Calculated properties

r2SCAN+rVV10 predicts that hexagonal indium nitride (10-10) on a cubic silicon(110) substrate has an ideal work of separation (W$_{sep}$) of 2.47 J/m², a shortest distance across the interface of 1.78 Å and an interface dipole of -0.753 eV.

r2SCAN+rVV10 with HSE06 band edges predicts that the fcc rhodium(111)/trigonal CaCd$_2$Sb$_2$(0001) contact (remark: this method failed a lab check: a barrier's change between two metals on one substrate) has an electron Schottky barrier of 0.139 eV and a hole Schottky barrier of 0.440 eV.

r2SCAN+rVV10 gives CoSi (100) grown on RbLaS2 (10-14) (remark: this method failed a lab check: work of separation) an ideal work of separation (W$_{sep}$) of 1.31 J/m².

r2SCAN+rVV10 predicts that trigonal titanium disulfide (0001) on an α-B$_6$O(10-11) substrate has an ideal work of separation (W$_{sep}$) of 1.55 J/m², a shortest distance across the interface of 1.89 Å and an interface dipole of 0.432 eV.